Computed values

| Compound | Space group | Theory | Result |
|---|---|---|---|
| Cu2Pd3F10 | P21/c | r²SCAN | largest atomic moment 1.36 μB; magnetisation 0.00 T |
| Cs2LiPO4 | Cmc21 | r²SCAN | electronic permittivity by r2SCAN 2.65 |